Computed values

gaseous ZnEt(NEt2), name: (diethylamido)(ethyl)zinc / binary-encounter-Bethe (BEB) theory on Hartree-Fock orbitals with an ωB97M-V threshold (remark: this method missed its lab check) / peak electron-impact total ionization cross section (TICS) 21.5 Å²
TiN(111) with NH adsorbed at 100% of the lattice positions that the next N atoms would occupy, Al atom (bonded to 3 C, and to N of the surface) of intact adsorbed AlEt3, adsorption density 1.08 nm⁻² / RPBE ΔSCF on r2SCAN+rVV10 geometries (remark: its lab check passed, but had no case like this; an idealized termination; its calibration, in a metal, may not carry over; the hole is probably overscreened in this small cell) / Al 2p3/2 binding energy (referenced to the Fermi level, calibrated to one measured line) 72.48 eV
interstitial H near the SiO2/GaN(1-100) interface, 3.3 Å from interface 1 in a-SiO2, bonded to 1 O for q = +1 and to 1 Si for q = -1 / TASK (remark: one site in one model; its depth differs with its charge; the same calculation in HSE06 missed its lab check) / effective U for charge state 0 -3.45 eV
W solute at the CSL-matched Rh(111)‖Ti(0001) interface, one impurity atom per 1.00 nm², near-coincidence match of 16:13 surface cells, in-plane rotation 13.9°, misfit accommodated by straining the titanium 1.6% and 1.6% / r²SCAN (remark: not checked against measurements; an idealized interface, with no sites tried inside the Ti; the conductor would break within itself first) / free-surface segregation energy of a solute from a substitutional site in bulk Rh to the Rh fracture surface (negative if bound) -0.30 eV
alpha-quartz silica (#154), sulfur-arsenic pair (S_{O}–As_{Si}), charge 0, spin 1/2, about C1 symmetry, nucleus: Si with 4 O at 1.61 to 1.62 Å, 3.96 Å from the atom with the most spin / HSE (remark: the isotropic part lacks core polarization) / smallest-magnitude principal value of the ²⁹Si hyperfine tensor -10.8 MHz / ²⁹Si hyperfine parameter A_2 (principal values ordered by magnitude) -10.9 MHz / silicon-29 hyperfine interaction along the principal axis of strongest coupling -13.2 MHz
heavily doped BAs (F-43m) with 1.56% substitution of As by C ([C] = 5.7×10²⁰ cm⁻³), periodic neutral impurities, r2SCAN lattice of the undoped host, spin-orbit coupling neglected / TASK on r2SCAN geometries (remark: the same calculation in HSE06 missed its lab check) / hole optical effective mass 0.295 mₑ / Drude plasma frequency 1.63 eV
molybdenum phosphide (#187), vanadium diffusion via vacancies, substituting for Mo, as a complex with a vacant Mo site / r²SCAN / Q_B(V, TS) from Bader charge analysis 1.15 e / μ(V) at the transition state 0.03 Bohr magnetons / transition-state relaxation volume 1.6 Å^3 / shortest V–P separation in the transition-state geometry 2.39 Å
wurtzite GaN (P63mc), Be on Ga's site next to interstitial F, charge 0, atom: F with 1 N at 1.54 Å and 1 Be at 1.62 Å, part of the defect / r²SCAN / ground-state Bader charge of F -0.58 e
titanium disilicide (#63), rhodium diffusion via vacancies, replacing titanium, paired with a titanium vacancy, with a < c < b / RPBE on r2SCAN geometries (remark: not checked against measurements) / binding energy of the solute–vacancy pair (positive values mean binding) 0.10 eV
β-Si3N4(0001) with NH2 and NH coverages of 6.0 and 6.0 nm⁻², band of the antisymmetric Si-N stretch of N bonded to Hf and two Si (one mode per cell) at the reacting site after the step N-H* + N-Hf(NH2)3* → (N)2Hf(NH2)2* + NH3 (earlier: HfCl4 binds at N-H and loses Cl as HCl, then NH3 replaces the grafted group's Cl with NH2, releasing HCl (three times)), in-plane cell area of 1.5 nm² / rev-vdW-DF2 (remark: not checked against measurements; the product may have lower forms) / out-of-plane IR intensity per cell 33 km/mol
(111) SrF2 surface, reaction SrBr* + F* + HBr(g) → SrBr2* + HF(g) at a top Sr atom (originally bonded to 7 F), surface area of 1.29 nm² per cell / rev-vdW-DF2//r2SCAN+rVV10 (remark: not checked against measurements; a state may be metastable) / reaction energy of the ligand's uptake -0.06 eV
B substituting for Si at the coincidence interface of C54 TiSi2(001) with Ta-terminated WC-type TaN(0001), one solute atom per 1.38 nm², matched at 7:19 surface cells, rotated by 4.2°, TaN strained by -1.2% and -1.8%, with a the shortest axis and c the longest / r²SCAN (remark: not checked against measurements; an idealized interface, with no sites tried inside the TaN; the host has moments that may be an artifact; the conductor would break within itself first) / E_seg^surf for solute left on TaN after separation (reference: substitutional site in bulk TiSi2, negative if bound) -1.22 eV